Calculated properties

C2UW (010) surface [Pnma, orthorhombic], slab thickness = 8.0 Å; PBEsol+SOC (remark: doubtful: it includes the strain energy of another functional's geometry); surface energy γ 3.31 J/m^2
Ag5Au6Sn [C2/m, monoclinic]; PBEsol (remark: without LO-TO splitting); highest Γ-point phonon frequency 164 cm⁻¹
Ta13W3 [Amm2], neutral H interstitial, 32-atom cell; r2SCAN; largest displacement of a host atom 0.060 Å
Se6Sn2Zr [P-31m, trigonal]; r2SCAN+D3(BJ); enthalpy of formation -0.75 eV per atom
Cu3N [Pm-3m], Mn substituting for Cu, 1 in 24; r2SCAN (remark: doubtful: the moment doesn't fit the electron count, so bands are partly filled on this k-mesh); net μ_spin per cell 4.524 Bohr magnetons; highest spin moment of any atom 3.553 Bohr magnetons
Ni3GeSe4 [I-42m]; PBEsol; lowest zone-center optical phonon frequency (negative if imaginary) 62.98 cm⁻¹
In3PSb2 (010) surface [Cm, monoclinic], slab thickness = 6.7 Å; HSE06; conduction band minimum below the vacuum level 4.21 eV
Heusler Co2MnSi, Ta atom occupying a Co lattice site, 1 out of 16; PBEsol; lattice constant a 5.601 Å; ⟨d⟩ from the doped site to its 8 NNs 2.506 Å; relative change in volume per atom 2.199 %
BaCoO2 [P3121], (10-10) surface, 11.5 Å film; HSE06; highest spin moment of any atom 2.563 Bohr magnetons
Bi2MgTe4 [R-3m, rhombohedral]; HSE06+D3; theoretical direct band gap 1.183 eV; harmonic average of the effective mass of holes over crystal directions 0.390 m_0
In4TaTi5 [P4/mmm, tetragonal], neutral C interstitial, supercell size: 40 atoms; PBEsol; DOS within ~0.4 eV of EF 0.905 states/eV per atom
cubic perovskite BaMoO3 [Pm-3m, cubic], Ag atom occupying a Mo lattice site, 1 out of 8; EV93; DOS within ~0.4 eV of EF 0.434 states/eV per atom
V2MoB4 [Immm]; PET-OMat-S (machine-learned potential) (remark: without LO-TO splitting); highest Γ-point phonon frequency 800 cm⁻¹
AuCaSr2 (010) surface [Pnma, orthorhombic], slab thickness = 10.3 Å; HSE06 (remark: doubtful: it includes the strain energy of another functional's geometry); surface energy γ 0.41 J/m^2
Co3V (0001) surface [R-3m, rhombohedral], slab thickness = 8.0 Å; r2SCAN (remark: doubtful); mean NN distance 2.428 Å; film thickness (nucleus to nucleus) 6.053 Å; shortest interatomic distance d_min 2.421 Å
NiSb2 (001) surface [Pa-3, cubic], slab thickness = 9.3 Å; r2SCAN+rVV10; DOS within ~0.2 eV of EF 0.377 states/eV per atom
AsO6PbV (11-20) surface [P312, trigonal], slab thickness = 10.0 Å; LDA (remark: doubtful: it includes the strain energy of another functional's geometry); surface energy γ 0.71 J/m^2
BiIn2SbTe6 [Pm, monoclinic], ultrathin sheet, number of layers: 1; LDA (remark: doubtful); conduction band minimum below the vacuum level 4.96 eV
Ni2AuCu8 [C2/m], (001) surface, 5.5 Å film; vdW-DF3-opt1; work function Φ 4.79 eV
Al3Hf12Sn [P4/mmm, tetragonal], neutral Hf-site vacancy (site 1 of 5), 32-site supercell, all Δμ = 0 relative to the elemental phases; r2SCAN+SOC (remark: doubtful: it includes the strain energy of another functional's geometry); ΔEf 2.15 eV
Cd2MgSTe2 (010) surface [Cm, monoclinic], slab thickness = 11.0 Å; PBEsol; surface energy γ 0.32 J/m^2
Co2GaSn3 [Fmm2, orthorhombic]; AM05 (remark: doubtful: it includes the strain energy of another functional's geometry); enthalpy of formation -0.17 eV per atom
Bi2STeI2 [Pm], sheet, 2 layers; LDA; theoretical direct band gap 1.265 eV
AlGa7Se6Te2 [P3m1, trigonal], Cl atom occupying a Se lattice site (site 5 of 6), 1 out of 18; LDA (remark: doubtful); net μ_spin per cell 0.001 Bohr magnetons; highest spin moment of any atom 0.000 Bohr magnetons